With RPBE//rev-vdW-DF2, we obtain for the reaction Rh(hfac)* → Rh(CF3C(O)CC(CF3)O)* + H* on Rh(100) (hfac: hexafluoroacetylacetonate) (remark: this method puts whole depositions too far uphill; a bond is so stretched that an adsorbate may be little more than its pieces; a ligand is bound by another atom than usual) a reaction energy at infinite separation of the adsorbed species of 0.02 eV.
With PBEsol on rescaled r2SCAN geometries, we obtain for fluorine trapped by the titanium vacancy in Ti2CN in I4_1/amd, no. 141 (F next to 5 Ti and 1 C, host C displaced off the lattice sites, including the vacancy's formation, F taken from F2 gas, removed Ti referred to the pure element) (remark: not checked against measurements) a solution energy without ZPE correction of 2.72 eV and a heat of solution with the ZPE correction calculated in r2SCAN of 2.74 eV.
With r2SCAN+rVV10, we obtain for a single Pt adatom on Nb(100) (remark: this method missed its lab check on metal adatoms) an adatom adsorption energy E_ads (gas-phase atom as zero, negative if bound) of -7.657 eV.
Calculations on a substitutional Fe impurity at the Y site (Fe_Y) in bixbyite Y2O3 (on the Y site with 6 O neighbours at a mean 2.28 Å, net spin 4 μB at charge -1 and 3 μB at charge -2, in a metastable form at charge -1) with DD-r2SCAN (remark: a lower electronic state was found; the host also self-traps holes; such values missed their lab check) yield an emission FWHM at 0 K for hole capture in charge state -2 of 0.53 eV.
With r2SCAN+rVV10, we obtain for the reaction Al(CH3)2* → AlCH3* + CH3* (decomposition of an adsorbed fragment; the group's CH3 moves to a surface Ge atom that is three or more bonds from its site, and its Al atom bonds to a surface Ge atom that is two bonds from its site) at the two atoms of one dimer (Ge-Al(CH3)2 and Ge-CH3) on otherwise uncovered germanium (001) surface with 2×1 periodicity (2.56 nm² cell) a TS distance between the C and Ge atoms that become bonded of 2.04 Å, a TS distance between the Al and Ge atoms that become bonded of 3.64 Å, a d(Al–C) at the TS (bond cleaved) of 2.79 Å and a lower bound on the imaginary frequency of the transition state of 57 cm-1.
With DD-PBE0 on HSE06 geometries, we obtain for the Si–W complex (Si_Hf–W_Hf) in ZrHfO4 in Pc, no. 7 (polar orthorhombic phase, Hf and Zr in alternate (001) planes, charge -1, spin 3/2, about C1 symmetry, nucleus: O with 1 Si at 1.67 Å and 2 Zr at 2.16 to 2.32 Å, 3.15 Å from the atom with the most spin) an a_iso(¹⁷O) of -5.20 MHz, an electron–nuclear dipolar coupling constant T for ¹⁷O (A∥ = A_iso + 2T) of -1.00 MHz, an electric quadrupole interaction constant eQV_zz/h of O-17 of -4.68 MHz and an atomic spin population (Voronoi partitioning) of 0.032 electrons.
Calculations on H2O2(ads) → 2 OH(ads) on Pt(111) with RPBE//rev-vdW-DF2 yield an activation energy from the adsorbed reactant of 0.31 eV and a transition-state level on the energy profile, with the gas-phase reactant as zero of 0.35 eV.
Calculations on Al at the Σ7 (321)[-111] symmetric tilt grain boundary in fcc Ir (substituting for Ir, 3.62 solute atoms per nm²) with PBEsol + Landauer transport (remark: the same calculation in r2SCAN missed its lab check on pure metals' clean boundaries; the solute changed the boundary's structure; may not be converged) yield a change in specific resistance relative to the clean grain boundary of 0.1 fΩ m², an areal resistance of 0.823 fΩ m², an electron reflection coefficient R (mean) of 62.4 % and a specific Landauer conductance (per unit area) of 0.7579 ×10¹⁵ S/m².
Calculations on a Zn atom (with a share of the trapped electrons; neighbours O at 1.98, 1.98 and 2.00 Å; nearest metal In at 2.82 Å; 3.89 Å from the defect) at interstitial H (charge -1; as a hydroxyl; nearest metals Zn at 2.4 Å, Zn at 2.7 Å, Zn at 2.7 Å, In at 2.8 Å and In at 2.9 Å) in amorphous In-Zn mixed oxide with a molar In-to-Zn ratio of 1:3 with LAK on r2SCAN geometries (remark: such values missed their lab check; a learned potential made the glass; it may ionize in a larger cell; metals trap two of the electrons, and in HSE06 such forms are almost never as stable as charge +1; includes a lasting rearrangement of the glass) yield a ⁶⁷Zn C_Q of 19.2 MHz and a η_Q of 0.70.
Calculations on the band of the torsion of OH bonded to Ga (5 modes per cell) on OH/H-terminated GaN(10-10) (one OH on each surface Ga, one H on each surface N) (1.0 nm² cell) with r2SCAN+rVV10 yield a ν̃_harm of the band's lowest-wavenumber component of 486 cm-1 and a highest harmonic frequency in the band of 502 cm-1.
With r2SCAN with half a core hole, we obtain for a random O atom in amorphous In-Zn oxide (In:Zn = 1:5) (defect-free) (remark: such values missed their lab check; a learned potential made the glass) a mean E_onset at the O K edge (20 sites bonded to 1 In + 3 Zn, threshold 0.25 Mb, broadening 1 eV, calibrated to expt. ZnO peak) of 531.63 eV, an O K-edge onset for O bonded to 4 Zn (σ = 0.25 Mb, 1 eV broadening, calibrated to expt. ZnO peak, avg. of 16 sites) of 531.90 eV, an O K-edge XAS centroid (528–548 eV, 1 eV broadening, calibrated to the measured ZnO peak, averaged over 48 sites) of 538.77 eV, a center of gravity of the O K-edge absorption spectrum between 528 and 548 eV (broadened by 1 eV, calibrated against the measured peak of ZnO, lowest of 48 sites) of 538.16 eV, an O K-edge absorption centroid (528–548 eV, 1 eV broadening, calibrated to the measured ZnO peak, maximum over 48 sites) of 539.19 eV and a 1σ width of the distribution of O K-edge spectral centroids over 48 absorbing sites of 0.22 eV.
With rev-vdW-DF2 on r2SCAN+rVV10 geometries, we obtain for one F atom on free-standing graphene with a divacancy whose 4 rim atoms each carry one H (remark: barely checked against measurements) an E(host) + E(free atom) − E(host + atom) at the lowest-energy site of 2.79 eV, a deepest-site energy with respect to half a F2 molecule of -1.61 eV and a relative stability vs an adatom on the pristine sheet at the deepest site (negative = more stable) of -0.90 eV.